Calculated properties

Formula  Case  Functional  Remark  Result
aniline adsorbed on amorphous Al2O3 with 7.2 OH per nm²  undissociated, 0.90 molecules/nm²  ωB97M-V//r2SCAN+rVV10  not checked against measurements; one small patch, and a learned potential made the glass; the surface is metastable, as it has a lower form  adsorption energy (negative if bound) -1.54 eV
CO adsorbate on F-modified α-cristobalite SiO2(101) (F: 4.9 nm⁻²)  undissociated, 0.61 molecules/nm²  ωB97M-V//r2SCAN+rVV10  not checked against measurements  adsorption energy (negative if bound) -0.16 eV
atomic I on I-precovered Ru(0001) (5.9 I/nm²)  slab cell with a surface area of 1.02 nm²  optB88-vdW//rev-vdW-DF2  the same calculation in rev-vdW-DF2 missed its lab check on clean surfaces  adsorption energy (negative if bound) -2.61 eV; change in adsorption energy from the clean surface (positive if weaker) 1.00 eV
Sn(NMe2)4 adsorbed on Si(111), with one CH3 on each top Si atom  undissociated, 0.87 molecules/nm²  r2SCAN+rVV10  not checked against measurements  adsorption energy (negative if bound) -0.55 eV
MoOBr2 on C-precovered Mo(110) (8.9 C/nm²)  slab cell with a surface area of 1.12 nm²  rev-vdW-DF2  this method missed its lab check on clean surfaces; the surface itself rearranges; the layer rearranges into a higher form than its reference, and a lower one may exist; an adsorbed state may be short-lived; the layer has a lower arrangement that the search missed; may include a further rebuilding of the surface  adsorption energy (negative if bound) -6.20 eV
MeNH2 adsorbed on TiN(111), with a full layer of NH in the places of the next N  undissociated, 1.08 molecules/nm²  RPA@PBEsol//r2SCAN+rVV10  not checked against measurements; an idealized termination  adsorption energy (negative if bound) -0.24 eV
Si2H6 adsorbed on a β-Si3N4(0001) surface terminated with 6.0 OH nm⁻² and 6.0 NH nm⁻²  undissociated, 0.67 molecules/nm²  r2SCAN+rVV10  not checked against measurements; the surface is metastable, as it has a lower form  adsorption energy (negative if bound) -0.38 eV
TiCl4(ads) on a-HfO2, OH site density 6.7 /nm²  undissociated, 0.84 molecules/nm²  RPBE-D3//r2SCAN+rVV10  not checked against measurements; one small patch, and a learned potential made the glass; a bond of the surface opens  adsorption energy (negative if bound) -1.85 eV
CoCp(CO)2 adsorbed on a free sheet of graphene  coverage 0.77 per nm², intact  rev-vdW-DF2//r2SCAN+rVV10  not checked against measurements  adsorption energy (negative if bound) -0.49 eV